DFT results

Calculations on CdSnAsSb [R3m] (+4.5% uniaxial strain along [0001]) with rSCAN yield a density of states within about 0.2 eV of the Fermi level of 0.054 states/eV per atom, an energy relative to the unstrained cell of 11.85 meV/atom and a uniaxial stress, positive in tension of 2.573 GPa.
Calculations on BaSrMgAs2 [Cmc21] with r2SCAN+D3(BJ)-ATM yield a formation energy of -1.3 eV/atom.
With HSE06, we obtain for cubic ordered AlSb0.25As0.75 [Pm-3m] a formation energy of -0.1 eV/atom.
Calculations on BaGa [R-3m] (+3% uniaxial strain along [11-20]) with HSE06 yield an energy relative to the unstrained cell of 4.835 meV/atom and a uniaxial stress, positive in tension of 1.539 GPa.